- HfWRuC (P-6m2), neutral W vacancy, 32-atom cell: r²SCAN average outward movement of the atoms coordinating the defect site 0.014 Å, maximum host-atom displacement 0.165 Å
- yttrium titanium germanide YTiGe (I4/mmm), neutral Ti(Y), 30-atom cell: r²SCAN average outward movement of the atoms coordinating the defect site -0.050 Å, maximum host-atom displacement 0.086 Å